{"formula": "m-HfO2", "case": "Cd replacing Hf, charge 0, atom: O with 1 O at 1.49 Å and 2 Hf at 2.11 to 2.28 Å, 3.0 Å from the defect", "xc": "r2SCAN meta-GGA", "QTAIM atomic charge of O in the ground state [e]": -0.70, "change in O Bader charge relative to the perfect crystal [e]": 0.59}